DFT results

formula; case; method; ZPL of the conduction-band-to-defect transition (initial charge state +2) [eV]; reorganisation energy λ for electron capture by a centre of charge +2 [eV]
orthorhombic perovskite CaZrS3; V_Zr center; r2SCAN with HSE06 band edges; 1.16; 1.23